Calculated properties

Pt7Ni5 (C2, #5) was studied in r2SCAN meta-GGA, where its log moment slope with log volume equals 0.52 and its hydrostatic bulk modulus equals 224 GPa.

Within r2SCAN meta-GGA, Sn3Ga2Y3 (Cmcm, #63) is found to have a mean interband ε2 from 800 to 2500 nm of 35.

Within r2SCAN+rVV10, PtAg2NaCl8 (P2/m, #10) is found to have a mean Bader basin volume (Na) of 8.9 Å³, a mean Bader basin volume (Ag) of 18.4 Å³, a mean Bader basin volume (Pt) of 14.2 Å³ and a mean Bader basin volume (Cl) of 27.2 Å³.

Within r2SCAN+U, Ca2MnAl2Si3O13H (P2_1/m, #11) is found to have an electron mass (at 3° from [101]) of 6.9 m_e and an electron mass (along b) of 19 m_e.

Within r2SCAN meta-GGA, Fe6MnCr (R-3m, #166) is found to have a reflectance (450 nm) of 57 %, a reflectance (550 nm) of 59 %, a reflectance (633 nm) of 61 % and a reflectance (650 nm) of 60 %.

Cu2SiSe3 (Cmc21) was studied in r2SCAN meta-GGA, where its distance to the next valence band equals 0.01 eV.

sodium zinc phosphate (I-4, #82) was studied in r2SCAN meta-GGA, where its mean Bader charge (Na) equals 0.90 e, its mean Bader charge (Zn) equals 1.40 e, its mean Bader charge (P) equals 3.87 e and its mean Bader charge (O) equals -1.54 e.

Within r2SCAN meta-GGA, InRhBa2 (Amm2, #38) is found to have an interband ε2 (0.5 eV) of 39, an interband ε2 (0.75 eV) of 30, an interband ε2 (1 eV) of 27, an interband ε2 (1.25 eV) of 20, an interband ε2 (1.5 eV) of 14 and an interband ε2 (2 eV) of 14.

Mo5Nb4 (P-3m1, #164) was studied in r2SCAN meta-GGA, where its bulk modulus equals 230 GPa.

Within r2SCAN meta-GGA, Ba2InGa2 (C2/c) is found to have a volume of 32 Å³ per atom.

Within r2SCAN meta-GGA, Ti2HfSc3N6 (C2/m, #12) is found to have a states at the Fermi level of 0.31 per eV per atom.

Within r2SCAN+U, TiMnBa2O6 (R-3m, #166) is found to have an elastic constant (C11) of 254 GPa, an elastic constant (C12) of 84.1 GPa, an elastic constant (C13) of 70.2 GPa, an elastic constant (C33) of 305 GPa, an elastic constant (C44) of 60.3 GPa and an elastic constant (C14) of 0.9 GPa.